Simulation summary

Cu(111) with adsorbed BH3 and no other surface species or termination layer, molecular adsorption, coverage 1.14 nm⁻² by rev-vdW-DF2 => shortest adsorbate–surface B–Cu distance 2.13 angstrom